First-principles data

formula	symmetry	method	electronic DOS in a window of about ±0.4 eV centered on the Fermi energy [states/eV per atom]	excess enthalpy over a mechanical mixture of P3m1 SnSi3 and P3m1 CSi3 [meV/atom]
C1 Si6 Sn1	No. 6	PBEsol	0.166	16.82